First-principles data

According to DFT-r2SCAN, K₂NaIrH₆ [Fm3̄m] (-0.8% (110) biaxial strain) has a strain energy per atom of 0.388 meV atom⁻¹ and an average in-plane stress (tensile positive) of -0.612 GPa. At the r²SCAN+D3(BJ) level, gallium monosulfide [R3̄m] (ε_[0001] = -1%, uniaxial) shows a strain energy per atom of 0.466 meV atom⁻¹ and a tension-positive uniaxial stress of -0.503 GPa. According to r²SCAN+D3(BJ)-ATM, MgLa₂SnO₆ [R3̄] (ε_[0001] = +2.4%, uniaxial) has a strain energy per atom of 4.881 meV atom⁻¹ and a tension-positive uniaxial stress of 5.011 GPa. At the MACE-MPA-0 (machine-learned potential) level, BaPtBiO₆ [P312] (+1% [112̄0] uniaxial strain, lateral dimensions fixed) shows a strain energy per atom of 0.735 meV atom⁻¹ and a tension-positive uniaxial stress of 1.361 GPa. At the r²SCAN+SOC level, ordered PbSnS₀.₅Se₁.₅ [Pmm2] (+1.5% [010] uniaxial strain, lateral dimensions fixed) shows a strain energy per atom of 2.206 meV atom⁻¹ and a tension-positive uniaxial stress of 1.636 GPa. At the MS1 level, ordered Mg₀.₅Cd₀.₅S₀.₅Te₀.₅ [R3m] (+2% (0001) biaxial strain) shows a strain energy per atom of 5.693 meV atom⁻¹ and an average in-plane stress (tensile positive) of 1.644 GPa. At the GAM level, ordered Hg₀.₂₅Zn₀.₇₅S₀.₂₅Te₀.₇₅ [P3m1] (+1.6% (101̄0) biaxial strain) shows a strain energy per atom of 2.373 meV atom⁻¹ and an average in-plane stress (tensile positive) of 0.909 GPa. According to Stillinger-Weber (force field), CdZn₂S₃ [I4̄m2] (+0.75% (001) biaxial strain) has a strain energy per atom of 0.937 meV atom⁻¹ and an average in-plane stress (tensile positive) of 0.932 GPa. According to DFT (LDA), magnesium carbodiimide [R3̄m] (+3% [0001] uniaxial strain, lateral dimensions fixed) has a strain energy per atom of 11.92 meV atom⁻¹ and a tension-positive uniaxial stress of 11.85 GPa. At the DFT-PBEsol level, 33R-carborundum (+1.5% (0001) biaxial strain) shows a strain energy per atom of 8.375 meV atom⁻¹ and an average in-plane stress (tensile positive) of 8.409 GPa. According to optB86b-vdW, ordered BeHgS₀.₅Te₁.₅ [Pmm2] (-3% (001) biaxial strain) has a strain energy per atom of 10.10 meV atom⁻¹ and an average in-plane stress (tensile positive) of -2.064 GPa. According to PET-OMAD-S+D3(BJ) (machine-learned potential), CsMgAgS₂ [Cmme] (+3% (010) biaxial strain) has a strain energy per atom of 7.205 meV atom⁻¹ and an average in-plane stress (tensile positive) of 1.492 GPa. According to r²SCAN+D3(BJ), indium(II) telluride [R3̄m] (-2.4% (0001) biaxial strain) has a strain energy per atom of 9.126 meV atom⁻¹ and an average in-plane stress (tensile positive) of -1.738 GPa. According to DFT (LDA), CsTlO₂ [R3̄m] (-2.25% (0001) biaxial strain) has a strain energy per atom of 10.99 meV atom⁻¹ and an average in-plane stress (tensile positive) of -4.694 GPa. According to DFT (LDA), 1T-VS2 [P-3m1] (+2.4% uniaxial strain along [11-20], other dimensions held) (remark: doubtful) has a strain energy per atom of 5.755 meV atom⁻¹ and a tension-positive uniaxial stress of 4.807 GPa. At the DFT-PBEsol level, HgMoO4 [C2/c] (+2.4% biaxial strain in the (100) plane, other dimensions held) shows a strain energy per atom of 6.226 meV atom⁻¹ and an average in-plane stress (tensile positive) of 2.849 GPa. According to PET-MAD-S 1.6 (machine-learned potential), ordered Sc₂In₀.₅Al₀.₅ [P6̄m2] (+1.5% shear deformation between [0001] and [11̄00]) has a strain energy per atom of 0.572 meV atom⁻¹ and a shear stress σs of 0.594 GPa. At the r²SCAN-L level, CuPN2 [I-42d] (-1.6% biaxial strain in the (110) plane) shows a strain energy per atom of 6.717 meV atom⁻¹ and an average in-plane stress (tensile positive) of -6.814 GPa. At the DFT-PBEsol level, YSc₃O₈ [Cm] (+1.6% (010) biaxial strain) shows a strain energy per atom of 4.592 meV atom⁻¹ and an average in-plane stress (tensile positive) of 4.243 GPa. According to WC, KNa₂P [Pmmn] (-0.75% (001) biaxial strain) has a strain energy per atom of 0.310 meV atom⁻¹ and an average in-plane stress (tensile positive) of -0.242 GPa. According to PET-OMat-S+D3(BJ) (machine-learned potential), Mg2Cd3Te5 [R3m] (-2% biaxial strain in the (10-10) plane) has a strain energy per atom of 4.397 meV atom⁻¹ and an average in-plane stress (tensile positive) of -1.065 GPa. At the DFT-PBEsol level, ordered Mg₀.₆Zn₀.₄Se₀.₄Te₀.₆ [R3m] ((101̄0) in-plane biaxial strain of +3%, no out-of-plane cell relaxation) shows a strain energy per atom of 15.57 meV atom⁻¹ and an average in-plane stress (tensile positive) of 2.746 GPa. At the MS2 level, AlBP2 [P-4m2] (-1% biaxial strain in the (001) plane) shows a strain energy per atom of 2.340 meV atom⁻¹ and an average in-plane stress (tensile positive) of -2.354 GPa. According to DFT-r2SCAN, hexagonal barium dibromide (ε_[11̄00] = -1.5%, uniaxial) has a strain energy per atom of 0.766 meV atom⁻¹ and a tension-positive uniaxial stress of -0.475 GPa.